Compound, System, Theory, Remark, O K-edge peak absorption cross section (single peak) [Mb]
amorphous InGaZnO4, "O atom (of a hydroxyl; neighbours Zn at 1.91 Å (which has 4 O), Ga at 2.13 Å (5 O), In at 2.31 Å (6 O); H at 0.979 Å; 0.98 Å from the defect) at interstitial H (charge +1; as a hydroxyl; nearest metals Zn at 2.2 Å, In at 2.5 Å, In at 2.6 Å, Ga at 2.6 Å and In at 2.7 Å), 1 eV broadening, energy scale calibrated to ZnO's measured peak", r2SCAN with a full core hole, not checked against measurements; a learned potential made the glass, 1.59